Calculated properties

* low-density a-InGaZnO₄ (ρ = 5.53 g/cm³), Zn atom (bonded to 4 O; 2.51 Å from the defect) at interstitial H (charge +1; as a hydroxyl; nearest metals Zn at 2.5 Å, Zn at 2.5 Å, In at 2.8 Å, Zn at 3.4 Å and In at 3.5 Å): LAK on r2SCAN geometries (remark: such values missed their lab check; a learned potential made the glass; the sign means little, as η is near 1) C_Q(⁶⁷Zn) 16.7 MHz